Simulation summary

Task: estimate the DFT-PBEsol result for triclinic Rb2Fe3U2O10 [P1, #1].
Answer: formation energy -2.1 eV/atom

Task: estimate the r²SCAN+rVV10 result for orthorhombic LaPtAu [Imm2, #44].
Answer: shear modulus 16.5 GPa and Young's modulus 46.8 GPa

Task: estimate the DFT-PBE result for orthorhombic Fe2Co3 [Pnma, #62].
Answer: net magnetic moment 2.1 μB/atom

Q: What does DFT-HSE06 give for monoclinic InIBr2 [C2/m, #12]?
A: The calculated least direct gap is 3.22 eV.

Task: estimate the DFT-r2SCAN result for tetragonal TlPb2TaSe5 [I4/mcm, #140].
Answer: formation energy -0.6 eV/atom

Task: estimate the DFT-r2SCAN result for tetragonal MnRhPd [I4mm, #107].
Answer: largest atomic moment 3.81 μB, magnetisation 0.00 T, size of the spin polarisation at Fermi level 0.0 % and lead of parallel spins over the best other order -212 meV per magnetic atom

Task: estimate the DFT-HSE06 result for MgO.
Answer: calculated band gap 6.5 eV
Measurements on it find a band gap of 7.67 eV (ground-state structure, not zinc-blende; at Γ).

Task: estimate the DFT-r2SCAN result for KAgY2Se4 [Imma].
Answer: net magnetic moment 0.0 μB/atom

Task: estimate the DFT-r2SCAN result for trigonal ScCu2C2 [P-3m1, #164].
Answer: density 6.00 g/cm³, energy above competing phases 526 meV/atom, cohesive energy 5.14 eV/atom and states at Fermi level 0.75 per eV per atom

Task: estimate the r²SCAN+U result for tetragonal Pr4Co3O10 [I4/mmm, #139].
Answer: volume 12 Å³/atom

Task: estimate the DFT-r2SCAN result for monoclinic BaMn2N2 [P21/c, #14].
Answer: density 5.41 g/cm³, energy above competing phases 42 meV/atom and cohesive energy 4.25 eV/atom

Task: estimate the DFT-r2SCAN result for orthorhombic MgOsGe2 [Cmcm, #63].
Answer: volume 16 Å³/atom